Computed values

W₂Mo (P3̄m1, no. 164)
functional: r2SCAN
N(E) within ~0.2 eV of EF: 0.442 states/eV per atom
average vF: 8.357 10⁵ m/s
orientationally averaged unscreened plasma frequency: 7.824 eV
basal-plane Drude plasma energy ħω_p: 7.782 eV
ħω_p,c: 7.907 eV
ρ0λ averaged over transport directions: 7.781 10⁻¹⁶ Ω m²

RhAl3 (Pm-3m)
functional: r2SCAN
N(E) within ~0.2 eV of EF: 0.278 states/eV per atom
average vF: 6.840 10⁵ m/s

LiPtAl₂ (Fm3̄m, no. 225), fixed LiPtGa₂ cell
functional: LDA
N(E) within ~0.2 eV of EF: 0.239 states/eV per atom
average vF: 10.03 10⁵ m/s

Ni3In2S2 (R-3m)
functional: PW91
N(E) within ~0.2 eV of EF: 0.461 states/eV per atom

B2 HfRu (Pm3̄m, no. 221)
functional: PBE+SOC
N(E) within ~0.2 eV of EF: 0.231 states/eV per atom
average vF: 6.814 10⁵ m/s

ordered Hf₀.₅Zr₀.₅NbN₂ (Cmmm, no. 65)
functional: PBEsol
N(E) within ~0.2 eV of EF: 0.426 states/eV per atom

ordered Nb₀.₅Ta₀.₅C (P4/nmm, no. 129)
functional: PBEsol
N(E) within ~0.2 eV of EF: 0.342 states/eV per atom
Hill shear modulus: 218.0 GPa
Hill-averaged Young's modulus: 536.9 GPa
elastic stiffness coefficient c11: 610.9 GPa
elastic stiffness coefficient c12: 268.9 GPa
elastic stiffness coefficient c13: 123.5 GPa

B2 MgSc
functional: r2SCAN
N(E) within ~0.2 eV of EF: 1.071 states/eV per atom
average vF: 3.708 10⁵ m/s
orientationally averaged unscreened plasma frequency: 4.529 eV
ρ0λ averaged over transport directions: 10.02 10⁻¹⁶ Ω m²